Relaxed structures from a DFT study of these cases:
- a Ga dangling bond (backed by three N) with added S near the interface of Si3N4 on the polar faces of GaN
- a Ga dangling bond (backed by three N) near the interface of Si3N4 on the polar faces of GaN

They can include metastable forms and reference structures, such as a clean host or a free molecule. Learned potentials proposed many of the starting structures, and made any amorphous part.

A periodic cell (Ga75H20N146SSi50, charge +3), relaxed in r2SCAN:
292
Lattice="11.4786 0 0 -0.4415 11.4701 0 -0.2932 -0.2245 23.9293" pbc="T T T"
H 7.219 10.316 0.026
N 10.156 1.24 0.448
N 0.031 6.639 0.543
N 9.18 4.412 0.688
N 1.685 0.444 0.842
N 6.988 1.976 0.799
N 0.759 3.575 0.845
N 6.129 4.992 0.772
N 2.165 8.867 0.832
N 10.537 9.646 0.778
N 4.3 11.103 0.791
N 3.838 2.723 0.851
N 3.054 5.783 0.863
N 8.301 7.364 0.925
N 5.26 8.088 0.894
N 7.41 10.414 1.012
Ga 8.732 2.51 1.253
Ga 10.13 7.852 1.342
Ga 9.227 10.978 1.31
Ga 0.4 1.687 1.362
Ga 5.69 3.181 1.416
Ga 10.947 4.885 1.421
Ga 4.746 6.274 1.414
Ga 1.784 7.039 1.361
Ga 0.838 10.193 1.38
Ga 6.527 0.286 1.454
Ga 3.368 0.911 1.464
Ga 2.581 4.097 1.47
Ga 7.845 5.573 1.461
Ga 3.914 9.346 1.493
Ga 6.995 8.623 1.555
N 0.352 1.751 3.341
N 8.791 2.516 3.269
N 10.963 4.843 3.341
N 1.689 7.098 3.349
N 10.101 7.856 3.305
N 9.214 10.947 3.29
N 6.528 0.208 3.408
N 3.469 0.959 3.416
N 5.649 3.271 3.377
N 2.567 4.012 3.416
N 7.871 5.56 3.381
N 4.81 6.327 3.386
N 3.907 9.375 3.414
N 0.81 10.134 3.359
N 6.998 8.622 3.461
Ga 7.011 2.008 3.949
Ga 1.676 0.459 3.977
Ga 10.083 1.244 3.976
Ga 3.897 2.744 4.025
Ga 0.796 3.522 3.986
Ga 9.206 4.278 3.973
Ga 6.099 5.043 4.01
Ga 3.02 5.819 3.973
Ga -0.057 6.614 4.004
Ga 8.348 7.346 4.005
Ga 5.227 8.093 4.046
Ga 2.117 8.87 4.004
Ga 10.523 9.656 3.958
Ga 7.454 10.435 3.992
Ga 4.34 11.166 4.05
N 10.082 1.231 5.947
N 7.005 2 5.929
N 9.209 4.286 5.931
N 3.017 5.816 5.95
N 10.518 9.656 5.925
N 1.682 0.466 5.967
N 3.897 2.751 5.996
N 0.802 3.525 5.953
N 6.111 5.045 5.961
N -0.073 6.595 5.958
N 8.337 7.355 5.953
N 5.224 8.104 5.988
N 2.124 8.882 5.96
N 7.451 10.422 5.952
N 4.338 11.168 6.009
Ga 7.881 5.567 6.546
Ga 6.565 0.219 6.568
Ga 3.44 0.97 6.6
Ga 0.363 1.744 6.584
Ga 8.761 2.505 6.566
Ga 5.679 3.258 6.565
Ga 2.567 4.039 6.573
Ga 10.969 4.805 6.569
Ga 4.781 6.311 6.579
Ga 1.703 7.096 6.571
Ga 10.094 7.888 6.58
Ga 7 8.635 6.559
Ga 3.887 9.37 6.583
Ga 0.797 10.149 6.583
Ga 9.21 10.92 6.59
N 6.557 0.209 8.545
N 8.757 2.511 8.53
N 5.677 3.255 8.542
N 10.982 4.806 8.537
N 7.875 5.58 8.495
N 4.783 6.3 8.544
N 1.708 7.101 8.528
N 10.099 7.912 8.541
N 6.99 8.641 8.517
N 3.883 9.353 8.538
N 3.44 0.968 8.619
N 0.366 1.745 8.573
N 2.569 4.034 8.569
N 0.8 10.14 8.567
N 9.209 10.92 8.566
Ga 3.914 2.782 9.121
Ga 9.195 4.314 9.107
Ga 6.132 5.043 9.133
Ga -0.064 6.616 9.116
Ga 8.328 7.367 9.101
Ga 5.235 8.092 9.118
Ga 4.355 11.117 9.099
Ga 1.64 0.435 9.187
Ga 10.07 1.237 9.176
Ga 7.003 1.988 9.159
Ga 0.806 3.524 9.193
Ga 3.009 5.831 9.16
Ga 2.123 8.869 9.197
Ga 7.444 10.406 9.171
Ga 10.529 9.68 9.257
N 9.187 4.353 11.042
N -0.066 6.653 11.045
N 8.336 7.395 11.027
N 10.063 1.254 11.13
N 7.005 1.975 11.141
N 6.135 5.013 11.106
N 3.006 5.825 11.145
N 5.239 8.063 11.07
N 4.309 11.076 11.087
N 1.663 0.415 11.222
N 3.925 2.754 11.203
N 0.813 3.534 11.229
N 2.135 8.845 11.171
N 7.415 10.416 11.158
N 10.543 9.751 11.308
Ga 3.45 0.92 11.372
Ga 10.939 4.894 11.625
Ga 6.489 0.189 11.717
Ga 8.786 2.579 11.688
Ga 5.734 3.25 11.743
Ga 2.588 4.073 11.731
Ga 7.878 5.648 11.701
Ga 4.803 6.281 11.681
Ga 10.078 7.91 11.717
Ga 6.996 8.605 11.686
Ga 3.916 9.273 11.737
Ga 0.331 1.721 11.846
Ga 1.653 7.072 11.802
Ga 9.122 11.007 11.844
Ga 0.897 10.087 11.999
H 0.231 1.526 13.393
N 6.07 0.122 13.559
N 8.941 2.961 13.551
N 10.762 5.224 13.561
N 8.047 5.789 13.636
N 4.942 6.172 13.609
N 9.988 7.833 13.62
N 6.975 8.311 13.584
N 1.42 7.078 13.746
N 4.043 8.723 13.743
N 3.152 4.029 13.814
N 9.006 0.002 13.93
N 5.797 3.26 13.907
S 3.289 2.282 14.038
H -0.052 4.55 13.957
N 1.531 9.793 13.959
H 6.784 3.509 14.051
Si 9.136 4.592 14.074
Si 8.391 7.439 14.148
H 4.218 9.664 14.127
Si 5.484 7.684 14.196
Si -0.233 6.848 14.257
H 0.461 2.682 14.428
Si 4.805 4.713 14.392
Si 2.375 8.326 14.489
H 9.29 10.95 14.473
Si 5.714 1.445 14.626
Si 6.941 11.19 14.623
Si 8.87 1.713 14.706
N 0.532 3.452 15.104
N 7.309 1.382 15.34
Si 2.078 4.019 15.346
Si 0.853 10.559 15.261
N 1.518 0.765 15.55
N 9.19 4.345 15.744
N 10.642 10.633 15.703
N 3.248 2.669 15.785
N 10.13 1.854 15.896
N 5.688 7.65 15.901
N 8.462 7.87 15.854
N 6.557 10.174 15.913
N 4.661 0.521 15.95
N -0.392 6.805 16.007
N 4.741 4.786 16.097
Si 10.595 3.484 16.176
N 2.802 8.031 16.174
Si -0.126 0.784 16.317
Si 2.987 1.047 16.4
H 9.026 5.131 16.362
N 1.97 5.329 16.395
Si 7.034 8.593 16.45
Si 9.793 7.594 16.907
Si 4.375 7.935 16.905
N 1.285 10.016 16.901
Si 4.633 3.331 17.013
Si 5.283 10.865 16.953
H 6.52 2.078 17.122
Si 3.475 5.396 17.22
Si 0.47 5.793 17.172
Si -0.369 10.187 17.329
N 4.235 9.585 17.521
N -0.376 4.219 17.6
Si 2.501 9.154 17.624
N 5.756 2.364 17.742
H 6.827 6.036 17.826
N -0.133 0.312 18.026
N 2.554 1.339 17.984
N 10.294 8.909 17.957
N 3.449 3.914 18.078
N 9.407 6.426 18.087
N 4.095 6.683 18.101
N 6.859 0.115 18.188
N 7.078 8.77 18.155
H 1.916 0.648 18.362
N 0.606 6.764 18.591
H 8.722 2.146 18.736
Si 7.933 5.983 18.797
Si 7.378 10.353 18.901
Si 2.665 2.712 18.985
N 9.667 2.205 19.105
Si 10.071 3.885 19.059
Si 5.927 1.249 19.206
N 8.365 4.416 19.332
N 2.115 8.844 19.345
Si 10.568 6.516 19.389
Si 10.364 0.683 19.452
N 8.982 10.671 19.512
Si 6.507 8.119 19.733
Si 10.107 9.292 19.669
Si 4.292 6.275 19.856
N 4.979 -0.075 19.961
N 1.303 3.023 19.982
Si 1.611 7.263 19.956
N 3.855 2.29 20.1
N 5.419 4.879 20.134
N 10.943 4.976 20.068
N 2.572 5.84 20.242
N 7.5 6.848 20.245
N 9.895 7.766 20.329
N 4.895 7.917 20.279
N 6.642 9.746 20.33
N 6.425 2.464 20.384
Si 7.134 4.034 20.448
N 2.144 0.323 20.517
Si 1.125 4.65 20.633
N -0.022 9.887 20.602
Si 1.723 10.064 20.599
Si 3.778 0.731 20.813
Si 4.916 3.357 20.781
Si 4.783 9.727 20.83
Si 1.126 1.586 21.087
H -0.384 10.692 21.131
N 10.988 0.929 21.151
Si 8.693 7.362 21.487
H 0.18 8.227 21.519
N 0.713 7.357 21.554
N 3.14 9.883 21.683
Si 7.263 10.092 21.935
N 8.361 0.285 22.15
N 7.362 4.311 22.176
N 0.777 4.83 22.33
N 8.203 8.739 22.324
N 4.518 3.639 22.421
N 9.552 6.02 22.36
N 5.529 10.147 22.415
H 7.561 0.82 22.514
N 4.084 0.947 22.479
Si 9.797 1.26 22.524
N 1.679 2.305 22.549
N 10.122 3.035 22.52
H 5.488 6.118 22.553
Si -0.161 6.238 22.662
Si 8.971 4.396 22.846
Si 5.787 4.729 22.96
Si 4.054 10.835 22.979
Si 3.429 2.41 23.066
Si 0.378 3.354 23.057
H 1.934 8.642 23.739
H 10.176 9.406 23.686
H 7.948 7.294 23.845
H 5.003 7.917 23.803

A periodic cell (Ga75H20N146SSi50, charge +2, net moment 1 μB), relaxed in r2SCAN:
292
Lattice="11.4786 0 0 -0.4415 11.4701 0 -0.2932 -0.2245 23.9293" pbc="T T T"
H 7.222 10.332 0.012
N 10.161 1.244 0.441
N 0.032 6.653 0.539
N 9.183 4.424 0.686
N 10.533 9.658 0.748
N 6.989 1.987 0.785
N 3.841 2.737 0.846
N 0.751 3.599 0.844
N 6.134 5.008 0.762
N 3.059 5.797 0.846
N 2.175 8.878 0.797
N 4.304 11.106 0.786
N 8.301 7.38 0.909
N 5.263 8.099 0.876
N 1.68 0.481 1.006
N 7.415 10.422 0.998
Ga 8.724 2.531 1.246
Ga 1.784 7.043 1.349
Ga 10.124 7.856 1.331
Ga 9.221 10.99 1.305
Ga 6.544 0.296 1.445
Ga 0.32 1.778 1.389
Ga 5.705 3.207 1.404
Ga 10.939 4.917 1.417
Ga 4.753 6.285 1.399
Ga 0.822 10.123 1.369
Ga 3.469 0.949 1.482
Ga 2.582 4.116 1.46
Ga 7.847 5.589 1.45
Ga 6.995 8.633 1.546
Ga 3.925 9.348 1.486
N 0.354 1.763 3.331
N 8.798 2.531 3.256
N 10.964 4.862 3.332
N 1.688 7.122 3.329
N 10.106 7.877 3.291
N 0.816 10.162 3.318
N 9.217 10.962 3.278
N 6.533 0.222 3.391
N 3.47 0.972 3.403
N 5.656 3.288 3.359
N 2.567 4.032 3.397
N 7.877 5.579 3.368
N 4.812 6.345 3.366
N 7 8.637 3.448
N 3.908 9.387 3.399
Ga 7.014 2.021 3.947
Ga 1.679 0.478 3.995
Ga 10.074 1.256 3.984
Ga 3.904 2.775 4.02
Ga 0.799 3.55 3.987
Ga 9.206 4.296 3.973
Ga 6.104 5.065 4.003
Ga 3.025 5.842 3.967
Ga -0.055 6.634 4.005
Ga 8.35 7.363 4.007
Ga 5.232 8.105 4.048
Ga 2.127 8.884 4.004
Ga 10.518 9.672 3.957
Ga 7.453 10.447 3.997
Ga 4.353 11.172 4.049
N 1.681 0.481 5.945
N 10.086 1.245 5.936
N 7.012 2.01 5.909
N 0.799 3.539 5.931
N 9.21 4.302 5.921
N 6.115 5.072 5.94
N 3.018 5.842 5.927
N -0.069 6.614 5.948
N 8.341 7.375 5.946
N 2.125 8.905 5.945
N 10.525 9.675 5.909
N 7.452 10.438 5.945
N 3.902 2.774 5.964
N 5.224 8.123 5.98
N 4.343 11.184 5.984
Ga 5.691 3.28 6.55
Ga 6.564 0.235 6.581
Ga 3.447 0.99 6.591
Ga 0.366 1.761 6.595
Ga 8.762 2.521 6.572
Ga 2.566 4.063 6.56
Ga 10.971 4.821 6.574
Ga 7.884 5.585 6.551
Ga 4.781 6.329 6.585
Ga 1.707 7.115 6.579
Ga 10.098 7.906 6.589
Ga 7 8.651 6.571
Ga 3.891 9.394 6.596
Ga 0.8 10.168 6.598
Ga 9.211 10.934 6.599
N 6.549 0.223 8.542
N 3.442 0.995 8.546
N 8.761 2.523 8.522
N 5.702 3.28 8.49
N 2.56 4.062 8.515
N 10.985 4.821 8.526
N 7.883 5.598 8.489
N 4.78 6.317 8.537
N 1.712 7.121 8.524
N 10.104 7.934 8.538
N 6.987 8.654 8.517
N 3.885 9.382 8.537
N 0.37 1.757 8.557
N 0.803 10.162 8.559
N 9.206 10.931 8.56
Ga 3.924 2.811 9.077
Ga 9.201 4.326 9.115
Ga 6.134 5.057 9.136
Ga -0.062 6.631 9.124
Ga 8.331 7.385 9.113
Ga 5.227 8.109 9.135
Ga 4.326 11.164 9.132
Ga 1.676 0.462 9.203
Ga 10.075 1.249 9.181
Ga 6.999 2.006 9.164
Ga 0.82 3.537 9.194
Ga 3.005 5.835 9.173
Ga 2.126 8.891 9.209
Ga 7.435 10.422 9.187
Ga 10.536 9.704 9.276
N 3.959 2.849 11.003
N 9.2 4.358 11.042
N -0.066 6.659 11.046
N 8.34 7.408 11.03
N 10.056 1.258 11.124
N 7.001 1.986 11.136
N 6.149 5.039 11.095
N 2.992 5.828 11.149
N 5.223 8.072 11.078
N 4.271 11.133 11.087
N 1.686 0.444 11.172
N 0.826 3.536 11.205
N 2.135 8.863 11.17
N 7.404 10.419 11.163
N 10.545 9.769 11.314
Ga 3.461 1.057 11.547
Ga 10.961 4.889 11.634
Ga 6.464 0.197 11.727
Ga 8.781 2.582 11.695
Ga 5.713 3.268 11.73
Ga 7.886 5.652 11.704
Ga 4.79 6.273 11.702
Ga 10.084 7.923 11.729
Ga 6.982 8.604 11.704
Ga 3.915 9.315 11.749
Ga 0.343 1.716 11.824
Ga 2.621 4.045 11.752
Ga 1.657 7.088 11.807
Ga 9.109 11.019 11.869
Ga 0.918 10.136 11.993
H 0.244 1.495 13.365
N 6.036 0.049 13.556
N 8.953 2.945 13.554
N 10.797 5.202 13.57
N 8.068 5.761 13.629
N 4.879 6.086 13.631
N 9.982 7.813 13.624
N 6.945 8.236 13.583
S 3.373 1.874 13.701
N 1.409 7.117 13.738
N 4.041 8.691 13.743
N 3.143 3.736 13.759
N 8.982 -0.005 13.937
N 5.778 3.225 13.87
H -0.011 4.535 13.985
N 1.553 9.84 13.967
H 6.76 3.451 14.054
Si 9.158 4.571 14.074
Si 8.383 7.407 14.148
H 4.26 9.623 14.131
Si 5.453 7.603 14.203
Si -0.226 6.838 14.257
H 0.46 2.63 14.446
Si 4.75 4.591 14.407
Si 2.372 8.35 14.489
H 9.268 10.95 14.485
Si 5.557 1.392 14.592
Si 6.904 11.2 14.631
Si 8.821 1.709 14.723
N 0.558 3.393 15.123
N 7.239 1.382 15.302
Si 0.87 10.604 15.277
Si 2.171 3.811 15.386
N 1.49 0.799 15.623
N 9.218 4.335 15.742
N 10.644 10.63 15.698
N 10.091 1.834 15.92
N 5.679 7.631 15.907
N 8.457 7.848 15.852
N 6.557 10.165 15.922
N 4.653 0.468 15.982
N -0.383 6.783 16.006
N 3.321 2.738 16.072
N 4.743 4.784 16.125
Si 10.614 3.453 16.169
N 2.798 8.032 16.174
Si -0.14 0.78 16.332
Si 3.005 1.133 16.401
H 9.06 5.121 16.358
N 1.984 5.246 16.355
Si 7.026 8.581 16.438
Si 9.797 7.571 16.895
Si 4.368 7.926 16.91
N 1.274 10 16.907
Si 5.263 10.856 16.95
H 6.429 2.054 17.105
Si 4.562 3.336 17.101
Si 0.508 5.749 17.138
Si 3.461 5.388 17.219
Si -0.375 10.171 17.314
N -0.375 4.19 17.606
Si 2.502 9.154 17.618
N 4.239 9.563 17.551
N 5.725 2.351 17.789
H 6.816 6.023 17.84
N -0.163 0.283 18.038
N 2.579 1.317 18.036
N 10.291 8.89 17.951
N 9.405 6.407 18.078
N 4.067 6.691 18.108
N 6.866 0.098 18.196
N 7.078 8.749 18.152
N 3.496 4.034 18.279
H 2.022 0.596 18.466
N 0.625 6.729 18.578
H 8.758 2.127 18.651
Si 7.934 5.97 18.796
Si 7.375 10.332 18.893
Si 2.668 2.732 18.995
N 9.652 2.189 19.133
Si 10.075 3.869 19.058
Si 5.949 1.244 19.196
N 8.365 4.407 19.342
Si 10.349 0.658 19.443
Si 10.577 6.495 19.359
N 2.107 8.838 19.352
N 8.973 10.643 19.532
Si 6.499 8.101 19.722
Si 10.11 9.274 19.656
Si 4.278 6.255 19.84
N 4.984 -0.075 19.981
N 1.292 3.015 20.017
Si 1.611 7.256 19.95
N 10.94 4.967 20.074
N 3.802 2.302 20.179
N 5.44 4.884 20.183
N 7.506 6.845 20.247
N 2.567 5.851 20.295
N 9.911 7.743 20.316
N 4.894 7.901 20.285
N 6.635 9.728 20.328
N 6.412 2.455 20.41
Si 7.126 4.026 20.448
N 2.138 0.299 20.558
Si 1.127 4.652 20.63
N -0.03 9.87 20.613
Si 1.718 10.044 20.605
Si 3.775 0.731 20.817
Si 4.91 3.356 20.784
Si 4.786 9.712 20.819
Si 1.117 1.575 21.083
H -0.395 10.682 21.126
N 10.978 0.916 21.157
Si 8.703 7.356 21.467
H 0.16 8.219 21.52
N 0.71 7.36 21.568
N 3.143 9.861 21.699
Si 7.272 10.078 21.919
N 8.359 0.278 22.156
N 7.365 4.309 22.183
N 0.779 4.821 22.337
N 8.228 8.737 22.32
N 4.52 3.643 22.436
N 9.555 6.019 22.364
N 5.541 10.131 22.421
H 7.55 0.816 22.491
N 4.072 0.931 22.499
Si 9.79 1.261 22.494
N 10.113 3.033 22.524
N 1.647 2.248 22.597
H 5.492 6.136 22.558
Si -0.16 6.236 22.649
Si 8.967 4.402 22.839
Si 5.79 4.743 22.942
Si 0.361 3.351 23.049
Si 4.066 10.82 22.963
Si 3.44 2.411 23.054
H 1.95 8.633 23.705
H 10.141 9.399 23.657
H 7.951 7.316 23.827
H 5.009 7.933 23.785

A periodic cell (Ga75H20N146SSi50, charge +1, net moment 2 μB), relaxed in r2SCAN:
292
Lattice="11.4786 0 0 -0.4415 11.4701 0 -0.2932 -0.2245 23.9293" pbc="T T T"
H 7.227 10.308 0.023
N 10.159 1.231 0.448
N 0.033 6.629 0.542
N 9.182 4.403 0.688
N 1.686 0.435 0.833
N 6.992 1.968 0.791
N 3.84 2.715 0.843
N 0.761 3.567 0.84
N 6.134 4.984 0.767
N 2.168 8.859 0.823
N 10.539 9.636 0.775
N 4.302 11.095 0.785
N 3.058 5.778 0.853
N 8.304 7.356 0.923
N 5.265 8.081 0.886
N 7.415 10.406 1.009
Ga 8.735 2.501 1.253
Ga 10.134 7.842 1.342
Ga 9.231 10.97 1.311
Ga 6.529 0.278 1.448
Ga 0.403 1.679 1.359
Ga 5.693 3.173 1.408
Ga 10.949 4.877 1.419
Ga 4.75 6.266 1.408
Ga 1.786 7.031 1.358
Ga 0.841 10.184 1.376
Ga 3.37 0.903 1.455
Ga 2.584 4.09 1.462
Ga 7.848 5.564 1.46
Ga 3.917 9.338 1.487
Ga 6.998 8.615 1.553
N 0.355 1.744 3.332
N 8.796 2.51 3.264
N 10.966 4.837 3.336
N 1.692 7.091 3.341
N 10.106 7.849 3.303
N 9.219 10.94 3.288
N 6.533 0.201 3.398
N 3.473 0.952 3.403
N 5.655 3.265 3.365
N 2.57 4.008 3.402
N 7.876 5.553 3.378
N 4.814 6.321 3.376
N 3.91 9.366 3.405
N 0.814 10.126 3.351
N 7.002 8.615 3.456
Ga 7.014 2.001 3.95
Ga 1.679 0.452 3.976
Ga 10.088 1.239 3.979
Ga 3.901 2.74 4.018
Ga 0.801 3.515 3.985
Ga 9.21 4.271 3.977
Ga 6.102 5.037 4.011
Ga 3.024 5.813 3.973
Ga -0.052 6.607 4.008
Ga 8.352 7.339 4.01
Ga 5.23 8.085 4.048
Ga 2.121 8.863 4.005
Ga 10.528 9.649 3.961
Ga 7.457 10.429 3.995
Ga 4.344 11.159 4.045
N 10.087 1.227 5.942
N 7.011 1.993 5.918
N 0.806 3.519 5.939
N 9.214 4.28 5.929
N 3.022 5.814 5.938
N 10.523 9.649 5.92
N 7.456 10.416 5.948
N 1.684 0.461 5.951
N 3.903 2.751 5.971
N 6.116 5.043 5.953
N -0.066 6.588 5.957
N 8.343 7.349 5.951
N 5.229 8.098 5.982
N 2.13 8.875 5.953
N 4.345 11.162 5.991
Ga 6.567 0.215 6.575
Ga 3.446 0.97 6.595
Ga 0.371 1.741 6.593
Ga 8.763 2.498 6.576
Ga 5.682 3.253 6.568
Ga 2.572 4.035 6.575
Ga 10.978 4.796 6.581
Ga 7.885 5.56 6.555
Ga 4.783 6.305 6.59
Ga 1.711 7.09 6.584
Ga 10.101 7.882 6.59
Ga 7.004 8.629 6.566
Ga 3.893 9.369 6.589
Ga 0.804 10.146 6.588
Ga 9.216 10.915 6.596
N 6.561 0.204 8.538
N 8.759 2.505 8.532
N 5.685 3.251 8.519
N 2.57 4.035 8.537
N 10.992 4.798 8.538
N 7.882 5.574 8.495
N 4.786 6.294 8.543
N 1.717 7.094 8.531
N 10.107 7.908 8.543
N 6.996 8.634 8.514
N 3.89 9.353 8.53
N 3.448 0.974 8.562
N 0.374 1.744 8.565
N 0.808 10.136 8.556
N 9.216 10.915 8.56
Ga 3.912 2.783 9.14
Ga 9.205 4.308 9.119
Ga 6.133 5.03 9.145
Ga -0.056 6.609 9.13
Ga 8.334 7.362 9.113
Ga 5.236 8.087 9.129
Ga 4.34 11.134 9.111
Ga 1.673 0.438 9.192
Ga 10.081 1.234 9.182
Ga 6.997 1.986 9.176
Ga 0.831 3.52 9.22
Ga 3.011 5.809 9.19
Ga 2.131 8.866 9.204
Ga 7.447 10.403 9.175
Ga 10.541 9.681 9.267
N 9.2 4.347 11.047
N 8.344 7.387 11.032
N 10.063 1.249 11.128
N 3.922 2.798 11.099
N 6.144 5.005 11.102
N -0.058 6.643 11.054
N 5.244 8.058 11.072
N 7.43 10.402 11.147
N 4.304 11.085 11.056
N 1.675 0.413 11.159
N 6.996 1.968 11.153
N 0.835 3.529 11.234
N 3.004 5.806 11.153
N 2.144 8.844 11.172
N 10.549 9.746 11.308
Ga 3.466 0.962 11.532
Ga 10.962 4.875 11.641
Ga 6.484 0.163 11.714
Ga 8.779 2.571 11.694
Ga 7.877 5.634 11.707
Ga 4.801 6.266 11.697
Ga 10.089 7.904 11.728
Ga 7 8.598 11.698
Ga 3.929 9.29 11.735
Ga 0.354 1.706 11.825
Ga 5.691 3.24 11.769
Ga 1.671 7.064 11.81
Ga 2.615 4.046 11.881
Ga 9.125 11.006 11.86
Ga 0.915 10.113 11.982
H 0.274 1.477 13.368
N 6.105 -0.035 13.546
N 8.965 2.951 13.55
N 10.791 5.211 13.576
N 8.072 5.778 13.63
N 4.971 6.138 13.609
N 9.993 7.824 13.629
N 6.979 8.289 13.592
S 3.469 1.314 13.745
N 1.411 7.123 13.744
N 4.047 8.711 13.742
N 3.021 4.186 13.827
N 9.023 -0.009 13.937
N 5.68 3.225 13.867
H -0.024 4.538 13.99
N 1.527 9.822 13.975
H 6.65 3.485 14.073
Si 9.152 4.578 14.074
H 4.255 9.653 14.11
Si 8.396 7.422 14.15
Si 5.485 7.644 14.196
Si -0.223 6.843 14.264
Si 4.648 4.66 14.365
Si 5.564 1.325 14.538
H 0.457 2.646 14.451
Si 2.379 8.351 14.488
H 9.317 10.959 14.482
Si 6.954 11.167 14.631
Si 8.826 1.71 14.706
N 0.542 3.406 15.132
N 7.242 1.37 15.263
Si 2.14 3.933 15.293
Si 0.847 10.589 15.282
N 1.462 0.792 15.623
N 9.204 4.336 15.742
N 10.629 10.622 15.723
N 10.078 1.835 15.927
N 5.692 7.649 15.907
N 8.467 7.85 15.861
N 4.694 0.475 16.016
N 3.29 2.763 15.991
N -0.388 6.788 16.017
N 6.593 10.171 15.95
N 4.739 4.811 16.1
Si 10.603 3.457 16.17
N 2.81 8.04 16.174
Si -0.164 0.778 16.345
Si 3.011 1.124 16.322
H 9.045 5.124 16.357
N 1.958 5.269 16.397
Si 7.042 8.581 16.453
Si 9.8 7.575 16.907
Si 4.379 7.927 16.909
N 1.274 9.998 16.91
Si 4.606 3.35 17.027
Si 5.295 10.851 16.975
H 6.454 2.041 17.074
Si 3.457 5.397 17.2
Si 0.489 5.754 17.161
Si -0.371 10.171 17.336
N 11.082 4.195 17.61
Si 2.51 9.156 17.62
N 4.252 9.562 17.554
N 5.737 2.348 17.742
H 6.815 6.028 17.838
N 2.581 1.326 17.968
N 10.294 8.892 17.969
N -0.152 0.288 18.053
N 9.4 6.415 18.092
N 4.073 6.685 18.104
N 6.887 0.107 18.208
N 3.493 3.978 18.185
N 7.088 8.749 18.167
H 1.894 0.658 18.298
N 0.605 6.735 18.595
H 8.756 2.114 18.652
Si 7.929 5.971 18.798
Si 7.386 10.333 18.91
Si 2.664 2.708 18.965
N 9.648 2.184 19.137
Si 10.065 3.865 19.058
Si 5.943 1.249 19.187
N 8.358 4.404 19.333
N 2.108 8.834 19.348
Si 10.566 6.495 19.382
Si 10.354 0.662 19.467
N 8.981 10.644 19.545
Si 6.503 8.101 19.734
Si 10.113 9.273 19.676
Si 4.278 6.266 19.837
N 4.986 -0.075 19.961
N 1.292 3.01 19.973
Si 1.606 7.252 19.951
N 3.821 2.295 20.128
N 5.422 4.879 20.149
N 10.93 4.959 20.076
N 2.567 5.836 20.263
N 7.499 6.835 20.254
N 9.9 7.746 20.334
N 4.893 7.903 20.285
N 6.638 9.728 20.335
N 6.409 2.459 20.388
Si 7.127 4.022 20.445
N 2.144 0.308 20.518
Si 1.12 4.638 20.623
N -0.022 9.868 20.622
Si 1.723 10.052 20.597
Si 3.778 0.729 20.802
Si 4.905 3.353 20.776
Si 4.785 9.721 20.821
Si 1.129 1.579 21.075
H -0.383 10.677 21.144
N 10.99 0.917 21.161
Si 8.694 7.348 21.485
H 0.181 8.22 21.529
N 0.713 7.349 21.565
N 3.143 9.87 21.683
Si 7.264 10.077 21.933
N 8.363 0.271 22.158
N 7.364 4.297 22.177
N 0.775 4.819 22.326
N 8.205 8.725 22.329
N 4.521 3.633 22.424
N 9.55 6.009 22.367
N 5.531 10.137 22.416
H 7.564 0.804 22.524
N 4.083 0.936 22.475
Si 9.8 1.249 22.522
N 1.679 2.295 22.544
N 10.121 3.024 22.523
H 5.496 6.112 22.554
Si -0.16 6.227 22.657
Si 8.971 4.385 22.844
Si 5.79 4.72 22.954
Si 4.054 10.825 22.969
Si 3.43 2.401 23.055
Si 0.379 3.344 23.05
H 1.935 8.632 23.731
H 10.173 9.394 23.683
H 7.954 7.289 23.843
H 5.01 7.912 23.796
